Calculated properties

We ran r2SCAN on Cu$_5$LaZn$_7$ [Imm2] and found that its unscreened Drude plasma energy is 4.58 eV, its unscreened plasma energy (minimum over polarisation directions) is 4.24 eV, its lowest plasmon energy is 12.66 eV, its −ε$_1$/ε$_2$ at 633 nm is 0.55, its opaque-surface solar absorptance α$_{sol}$ is 28 % and its luminous transmittance of a 10 nm thick film is 24 %.
When troilite iron(II) sulfide is calculated with r2SCAN, the E$_{hull}$ is 41 meV atom⁻¹, the cohesive energy E$_c$ is 4.32 eV/atom and the mass density is 4.84 g/cm3. Experiment gives FeS (P-62c) a density of 4.84 g/cm³ (troilite). Experiment gives FeS (phase not stated) a cohesive energy of 792 kJ/mol (heats of formation).
We ran r2SCAN+U on GdYCr2O8 [I-4m2] and found that its effective mass of holes in the a–b plane is 5.8 m_0 and its hole mass parallel to the c-axis is 3.0 m_0.
We ran HSE06 on Ca$_2$O$_8$SrV$_2$ [R$\bar{3}$] and found that its calculated bandgap energy is 5.32 eV.
When Br$_6$CoCu$_4$F [Cm] is calculated with HSE06, the calculated bandgap E$_g$ for a single spin orientation is 2.70 eV.
We ran r2SCAN on Al$_4$CrMn [P4/mmm] and found that its wavelength of the dip in reflectivity is 620 nm and its reflectance R(λ$_{dip}$) is 46 %.
We ran r2SCAN on CaIn$_2$Pt$_4$Y [P$\bar{6}$m2] and found that its imaginary dielectric function ε$_2$ (interband only) at 0.5 eV is 104, its imaginary dielectric function ε$_2$ (interband only) at 0.75 eV is 50, its imaginary dielectric function ε$_2$ (interband only) at 1 eV is 37, its imaginary dielectric function ε$_2$ (interband only) at 1.25 eV is 25, its imaginary dielectric function ε$_2$ (interband only) at 1.5 eV is 15 and its imaginary dielectric function ε$_2$ (interband only) at 2 eV is 12.
When Ba$_2$Cu$_5$LaS$_6$ [C2/m] is calculated with r2SCAN shifted to the HSE06 gap, the calculated blueshift of the absorption onset from the bandgap is 0.56 eV, the threshold energy for direct absorption of 10 per micrometer is 3.04 eV, the linear absorption coefficient (direct transitions, 589 nm) is 0.31 per μm and the η$_{max}$ of an ideal 0.5 μm thick solar cell (direct transitions only) is 13.3 %.
We ran r2SCAN on BCdF$_{10}$Ta [P2$_1$/c] and found that its average volume per atom is 13.2 Å³/atom.
We ran r2SCAN on PdZr2S4 [Fd-3m] and found that its mean Pd Bader volume is 21.0 Å^3, its mean Zr Bader volume is 12.8 Å^3 and its mean S Bader volume is 25.0 Å^3.
We ran r2SCAN+U on CoO$_{12}$P$_4$ [P$\bar{1}$] and found that its calculated bandgap energy is 1.25 eV.
We ran r2SCAN on Nb$_6$Sn$_6$Y [Immm] and found that its real relative permittivity (n² − k²) at 633 nm is 1.7 and its ε$_2$ at 633 nm is 19.
We ran r2SCAN on B$_7$Nb$_3$V [Cmcm] and found that its real relative permittivity (n² − k²) at 633 nm is -4.1 and its ε$_2$ at 633 nm is 23.
We ran r2SCAN+rVV10 on I$_6$InK$_2$Tl$_3$ [C2/m] and found that its E$_{hull}$ is 24 meV atom⁻¹, its cohesive energy E$_c$ is 2.68 eV/atom, its mass density is 5.14 g/cm3 and its E$_{form}$ (SOC) is -0.939 eV/atom.
When BiNa$_3$Sc$_2$Se$_6$ [C2/m] is calculated with r2SCAN, the Bi 6s orbital occupancy per atom is 2.0, the normalized first moment of the occupied Bi 6s projected density of states about the VBM is -9.82 eV, the Bi 6p orbital occupancy per atom is 2.2, the Sc 3d orbital occupancy per atom is 1.6, the Se 4p orbital occupancy per atom is 4.9 and the normalized first moment of the occupied Se 4p projected density of states about the VBM is -1.85 eV.
We ran r2SCAN+rVV10 on C4H8N16O2 [P-1] and found that its m$_e$* at 9° from b is 5.9 m_0 and its effective electron mass at 21° to the [111] direction is 16 m_0.